According to r²SCAN+rVV10, the etch step (*Ge)2(*GeCl)GeCl + HF(g) → (*Ge)2(*GeCl)GeF + HCl(g) (HF replacing Cl) on Cl-terminated Ge(100)-(2×1) (one Cl per dimer atom) (1.28 nm² cell) (remark: this method missed its lab check on barriers) has an activation barrier relative to the adsorbed reactants of 1.04 eV, a transition-state energy relative to the separated reactants of 0.68 eV, a reverse barrier height measured from the adsorbed product state of 0.51 eV and an overall barrier height (greatest energy of any state above any preceding one, desorption steps included) of 1.04 eV.